Calculated properties

ThBi [No. 74] / r²SCAN-L / mean density of states in a window of roughly ±0.4 eV centred on EF 0.979 states/eV per atom
SrAs₄O₆Br₂ [No. 139] / LDA / mean density of states in a window of roughly ±0.4 eV centred on EF 0.105 states/eV per atom
CrPd₂ [No. 11] / PBEsol / mean density of states in a window of roughly ±0.4 eV centred on EF 1.126 states/eV per atom / maximum site-projected spin moment 2.770 μ_B
BaSrMg5Cu5 [Pmmm] / r²SCAN / mean density of states in a window of roughly ±0.4 eV centred on EF 0.493 states/eV per atom
Ca3W2N6 [I4/mmm], +1% biaxial strain in the (001) plane / MVS / mean density of states in a window of roughly ±0.4 eV centred on EF 0.072 states/eV per atom
FePt₂Ni₈ [No. 12] / HSE06 / mean density of states in a window of roughly ±0.4 eV centred on EF 0.363 states/eV per atom / spin polarization ratio near the Fermi energy -38.85 % / maximum site-projected spin moment 3.483 μ_B
Fe₃Au₈ [No. 12], in the Fe₃Pd₈ lattice / HSE06 / mean density of states in a window of roughly ±0.4 eV centred on EF 0.240 states/eV per atom / spin polarization ratio near the Fermi energy -18.98 % / maximum site-projected spin moment 3.495 μ_B
Ca₃Sc₂O₇ [No. 139] / WC (remark: doubtful: the average over energy may be far from the value at the Fermi level itself, and can even change the other way) / mean density of states in a window of roughly ±0.4 eV centred on EF 0.841 states/eV per atom